## an adlayer of N(CH3)2 on Si-terminated PtSi(011) (axes b < a < c), 1.58 nm² cell
rev-vdW-DF2 results
remark: the surface itself rearranges; a forced packing, past saturation
work function at an adsorbate density of 6.3 nm⁻²: 3.22 eV
Bader net charge per adsorbed species (mean) at 6.3/nm²: -0.75 e
work function at an adsorbate density of 7.6 nm⁻²: 3.14 eV
Bader net charge per adsorbed species (mean) at 7.6/nm²: -0.75 e

## tetragonal Al$_{3}$Ti (No. 139), freestanding [001]-oriented nanowire, 0.61 nm in diameter,, D022 structure, 16 atoms per repeat, as Al12Ti4
RPBE on rescaled r²SCAN geometries results
remark: this method missed its lab check on elements' work functions; partly reconstructed from the ideal cut
WF: 4.13 eV

## pseudomorphic Cu/Pd(110), 3 ML thick
r²SCAN+rVV10 results
remark: the slab's magnetism may be an artefact; two layers have merged into one denser, buckled layer
workfunction: 4.78 eV
nearest-neighbor distance from the first layer to substrate Pd: 2.51 angstrom
first-layer Bader charge per atom: 0.16 e
magnitude of the topmost atomic layer's Hirshfeld magnetic moment per atom (spin only): 0.00 μ_B
E$_{d}$ − E$_{F}$ of the surface layer: -2.29 eV

## N(CH$_{3}$)$_{2}$-covered Ni-terminated δ-Ni$_{2}$Si(100), indexed with b < a < c, simulation cell of 1.05 nm² in the surface plane
rev-vdW-DF2 results
work function at an adsorbate density of 3.8 nm⁻²: 3.63 eV
Bader net charge per adsorbed species (mean) at 3.8/nm²: -0.52 e
work function at an adsorbate density of 4.8 nm⁻²: 3.70 eV
Bader net charge per adsorbed species (mean) at 4.8/nm²: -0.45 e
work function at an adsorbate density of 5.7 nm⁻²: 3.60 eV
Bader net charge per adsorbed species (mean) at 5.7/nm²: -0.41 e

## Ru (P63/mmc), free-standing 1.71 nm thick (0001) film, 8 atomic layers, with 7.9 O atoms/nm² adsorbed in an ordered layer on the top face
PBEsol on rescaled r²SCAN geometries results
remark: this method missed its lab check on elements' work functions
average work function of the top and bottom surfaces: 5.42 eV

## pseudomorphic Ag/Ta(110), 3 ML thick
r²SCAN+rVV10 results
workfunction: 4.39 eV
nearest-neighbor distance from the first layer to substrate Ta: 2.86 angstrom
first-layer Bader charge per atom: -0.28 e
magnitude of the topmost atomic layer's Hirshfeld magnetic moment per atom (spin only): 0.00 μ_B
E$_{d}$ − E$_{F}$ of the surface layer: -4.31 eV

## PF$_{3}$-covered Si-terminated CoSi$_{2}$(111), simulation cell of 1.12 nm² in the surface plane
rev-vdW-DF2 results
work function at an adsorbate density of 0.9 nm⁻²: 5.24 eV
Bader net charge per adsorbed species (mean) at 0.9/nm²: -0.12 e
work function at an adsorbate density of 1.8 nm⁻²: 5.28 eV
Bader net charge per adsorbed species (mean) at 1.8/nm²: -0.11 e
work function at an adsorbate density of 2.7 nm⁻²: 5.29 eV
Bader net charge per adsorbed species (mean) at 2.7/nm²: -0.10 e

## cubic Mo$_{3}$Si (No. 223), freestanding [100]-oriented nanowire, 0.55 nm in diameter,, 8 atoms per unit cell, composition Mo$_{6}$Si$_{2}$
PBEsol on rescaled r²SCAN geometries results
remark: this method missed its lab check on elements' work functions
WF: 4.29 eV

## adlayer of iPr-amd on Co(0001), 1.33 nm² cell, iPr-amd: N,N'-diisopropylacetamidinate
rev-vdW-DF2 results
work function at an adsorbate density of 0.8 nm⁻²: 3.99 eV
Bader net charge per adsorbed species (mean) at 0.8/nm²: -0.46 e
work function at an adsorbate density of 1.5 nm⁻²: 3.46 eV
Bader net charge per adsorbed species (mean) at 1.5/nm²: -0.63 e
work function at an adsorbate density of 2.3 nm⁻²: 3.02 eV
Bader net charge per adsorbed species (mean) at 2.3/nm²: -0.74 e

## cubic Cu (No. 225), freestanding 1.24 nm (111) film, thickness: 6 atomic layers, adsorbate: F (ordered, top side only), coverage: 9 atoms/nm²
RPBE on rescaled r²SCAN geometries results
remark: this method missed its lab check on elements' work functions
average work function of the top and bottom surfaces: 5.52 eV

## initially bare Al(111), after adsorbing 4.8 I per nm², 0.83 nm² cell
RPBE//r²SCAN+rVV10 results
remark: r2SCAN+rVV10 missed its lab check on level shifts
surface work function: 4.79 eV
Δφ vs. the unmodified surface: 0.77 eV

## initially bare Mo(110), after adsorbing 7.2 Br per nm², 0.84 nm² cell
rev-vdW-DF2//r²SCAN+rVV10 results
remark: r2SCAN+rVV10 missed its lab check on level shifts
surface work function: 4.43 eV
Δφ vs. the unmodified surface: -0.34 eV